[HISS] cubic InP (space group F-43m), Rh dopant on an In site (RhIn), N↑ − N↓ equivalent to 2 μB at q = 0 and 3 μB at q = -1 (remark: the spin is unsure; such values missed their lab check): emission linewidth at 0 K for electron capture by the 0 charge state = 0.17 eV, emission linewidth at 0 K for hole capture by the -1 charge state = 0.15 eV